Computed values

Crystal, System, Functional, Remark, Result
an O vacancy with 2 La in place of 2 Hf beside it near the interface of amorphous HfO2 on amorphous SiO2, 5.5 Å into the amorphous HfO2 from interface 1, TASK, one site in one model; includes a wider rearrangement of the stack; the same calculation in HSE06 missed its lab check, transition level above valence band of amorphous HfO2 (0/-1) 3.77 eV; transition level above valence band of amorphous HfO2 (-1/-2) 4.32 eV
interstitial O near the a-HfO2/a-Al2O3 interface, "3.2 Å inside amorphous HfO2 from interface 2, 1×Al + 1×Hf + 1×O bonding in charge state +2, 1×Al + 2×Hf in charge state -2", TASK, one site in one model; the glass itself may hold the carrier; the same calculation in HSE06 missed its lab check, transition level above valence band of amorphous HfO2 (+1/0) 0.66 eV